Simulation summary

Compound, Symmetry, Functional, Volume [Å³/atom]
LuYIr6BC3, P-6m2, SevenNet-l3i5 (machine-learned potential), 13.2